Calculated properties

Within r2SCAN, the 119Sn Mössbauer spectrum of BaPrSn2S6 (Pmc2_1, #26) is found to have a mean isomer shift against CaSnO3 or SnO2 of 1.90 mm/s. Within r2SCAN, SrAuAl (P213) is found to have an interband ε2 (3 eV) of 6.4 and an interband ε2 (5 eV) of 3.2.